Calculated properties

compound; symmetry; system; functional; remark; result
tetragonal ZnGa6La; P4/mmm; -; HISS; -; volume per atom 19 Å³ per atom
Co2NiCu3Zn3Al3; Cmm2; -; GGA-PBEsol; -; ΔH_f -0.3 eV/atom
beta-lead dioxide; -; under biaxial strain of +2.4% in the (100) plane, other dimensions fixed; r2SCAN meta-GGA; -; lowest ω_opt(Γ) (< 0 if imaginary) 87.20 cm-1
Ge2S3Se; Pm; -; r2SCAN+rVV10; -; calculated bandgap 0.4 eV
CdHgZn6S8; P3m1; -; r2SCAN meta-GGA; -; calculated lowest direct bandgap 1.257 eV
tetragonal AlIr2Ti; I4/mmm; -; DFT-LDA; -; θ_D from the mean sound velocity 429.9 K
tetragonal RhV8; I4/mmm; +1.2% axial strain in the [001] direction; GGA-PBEsol; -; lowest ω_opt(Γ) (< 0 if imaginary) 146.3 cm-1
trigonal Al2W3Ti3C4; P-3m1; -; PET-MAD-S 1.6 (machine-learned potential); -; volume per atom 13 Å³ per atom
trigonal MoHfS3Te; P3m1; -; HSE06+D3(BJ); "doubtful: the cells may be in different spin or electronic states, so their differences needn't come from the stated change; without LO-TO splitting"; maximum zone-center phonon frequency (no LO-TO splitting) 468 cm-1
tetragonal Hf2GeAs3; P-4m2; -; HSE06 hybrid DFT; doubtful; D(E) averaged from about 0.4 eV below to about 0.4 eV above E_F 0.312 states/eV per atom
tetragonal CdHg4S5; I-4m2; -; DFT-LDA; -; volume per atom 25 Å³ per atom
tetragonal Zn2Ag4Ca; I4/mmm; -; r2SCAN+SOC; -; D(E) averaged from about 0.2 eV below to about 0.2 eV above E_F 0.338 states/eV per atom
cubic CaBa2SeO6; Fm-3m; -; mTASK; -; calculated bandgap 4.1 eV
orthorhombic Pb2BaF6; Immm; -; RPA@r2SCAN; -; ΔH_f -3.0 eV/atom
monoclinic W2ZrS5Se; Cm; -; rVV10; -; incompressibility 45 GPa
YNi3Cu2; P6/mmm; -; GGA-PBEsol; -; ΔH_f -0.3 eV/atom
In5AlAs6; P3m1; -; PET-OMAD-S (machine-learned potential); -; volume per atom 27 Å³ per atom
tetragonal Cu2SrSe2; I4/mmm; -; PBEsol+SOC; -; calculated bandgap 0.5 eV
delafossite CoPdO2; R-3m; -; PBEsol+DMFT; -; "largest paramagnetic-state d-shell local moment at long times 0.054 Bohr magnetons; largest instantaneous d-shell moment m_inst 1.033 Bohr magnetons; quasiparticle mass enhancement factor m*/m_b 1.228"
rhombohedral In2YRbF6; R3; -; GGA-PBEsol; -; low-frequency dielectric constant 13
orthorhombic Ga2SeTe2; Imm2; -; MACE-MPA-0 (machine-learned potential); -; volume per atom 31 Å³ per atom
CdGa4Bi4Se; R3m; on the lattice of CdGa4Sb4Se; r2SCAN meta-GGA; -; lowest ω_opt(Γ) (< 0 if imaginary) 19.56 cm-1
orthorhombic Al3As2P; Imm2; -; N12; -; volume per atom 21 Å³ per atom
monoclinic AgAu4Ti; C2/m; -; PBEsol+DMFT; -; "largest paramagnetic-state d-shell local moment at long times 0.307 Bohr magnetons; largest instantaneous d-shell moment m_inst 1.668 Bohr magnetons; quasiparticle mass enhancement factor m*/m_b 1.194"